## Ba3CaPb2O8 [P-3m1]
MACE-MPA-0 (machine-learned potential) results
formation energy: -2.04 eV/atom

## AlB3P4 [R3m]
r2SCAN meta-GGA results
formation energy: -0.33 eV/atom